DFT results

rhombohedral Y2C(0001)/orthorhombic SiSe2(010) | r2SCAN+rVV10 | shortest interfacial contact distance 2.83 angstrom | interface dipole barrier -0.332 eV
Ir2La2Si [C2/c] | r2SCAN+rVV10 | work of adhesion to Mg(0001) (r2SCAN+rVV10) 1.76 J/m2
P6222 TaGe2(0001) on P-3m1 Sb2Te(0001) | r2SCAN+rVV10 | W_sep 0.942 J/m2 | shortest interfacial contact distance 2.73 angstrom | contact potential difference 0.108 eV
hexagonal Zr(10-11)/cubic CdS(110) | r2SCAN+rVV10 | shortest interfacial contact distance 2.45 angstrom | interface dipole barrier -0.794 eV
orthorhombic Ag3Sn(100)/orthorhombic Ta3I7(110) | r2SCAN+rVV10 | shortest interfacial contact distance 2.94 angstrom | interface dipole barrier 0.124 eV
I-42m Cu2ZnGeSe4(001) on F-43m ZnSe(100) | r2SCAN+rVV10 with HSE06 band edges | VBM of the film relative to the substrate 0.0562 eV | CBM of the film relative to the substrate -1.49 eV
cubic Rh(111)/hexagonal Ru(10-11), fit 3 | r2SCAN+rVV10 | W_sep 5.63 J/m2 | shortest interfacial contact distance 2.49 angstrom | contact potential difference 0.0903 eV
cubic LaPt2(110)/orthorhombic Ru2Si(001) | r2SCAN+rVV10 | W_sep 3.48 J/m2 | shortest interfacial contact distance 2.41 angstrom | contact potential difference -1.55 eV
cubic TbZn(110)/orthorhombic Y3TaO7(100) | r2SCAN+rVV10 | shortest interfacial contact distance 2.30 angstrom | interface dipole barrier 2.62 eV
Ti3Be in contact with amorphous Al2O3 | DFT-r2SCAN (remark: a learned potential made the glass) | work function of the separated electrode 3.57 eV | unrelaxed work of adhesion 3.98 J/m2
BiClTe on MoTe2 | HSE06 with r2SCAN's spin-orbit shift | theoretical energy gap of the bottom layer 1.37 eV | theoretical energy gap of the top layer 1.54 eV
tetragonal WSi2(001)/cubic NaF(100), fit 2 | r2SCAN+rVV10 | shortest interfacial contact distance 1.74 angstrom | interface dipole barrier 2.55 eV